Computed values

compound	space group	theory	result
Li4NiMoO6	#5	r²SCAN+U	nickel site moment 1.66 μ_B
MoC3OS2Cl7	#7	r²SCAN+U+rVV10	molybdenum site moment 0.39 μ_B; oxygen site moment -0.09 μ_B
Rb3KPd2As2	#6	r²SCAN+rVV10	palladium site moment 0.16 μ_B
C12H7CeN2O7	#9	r²SCAN+rVV10	cerium site moment 0.92 μ_B